DFT results

1. Ge2SiN4(010) surface in P21/m, 6.0 Å thin film: DFT (LDA) CBM depth below vacuum 5.06 eV
2. Ba2NbTiO6 in P4/mmm, neutral oxygen self-interstitial, simulation box of 30 atoms: vdW-DF-cx (remark: doubtful) near-Fermi-level density of states (DOS, window half-width ≈ 0.4 eV) 0.105 states/eV per atom